Computed values

HSE06 ΔSCF on r²SCAN+rVV10 geometries run on ZrO₂(1̄11) (monoclinic, hydroxylated, bridging OH at 4.5 nm⁻²), surface Zr atom (bonded to 6 O, and to Cl of the adsorbate; 1.6 Å below the adsorbate-free surface's top heavy atom; one of 2 alike) beside the adsorbed product of the step O-H* + TiCl4 → O-TiCl3* + HCl, surface coverage 0.75 nm⁻² (remark: its lab check passed, but had no case like this; its calibration, in a metal, may not carry over; the product may have lower forms; less sure for a transition metal in a compound) finished: Zr 3d5/2 binding energy (referenced to the vacuum level of the adsorbate-free surface, calibrated to one measured line) = 186.18 eV